DFT results

According to DD-RSH-CAM, In substituting for Ga in luzonite-type Ga3AlAs4 (chemically ordered alloy) has a distance between In and its nearest neighbor As in the 0 charge state of 2.58 angstrom and an In dopant offset from the lattice site at q = 0 of 0.00 angstrom.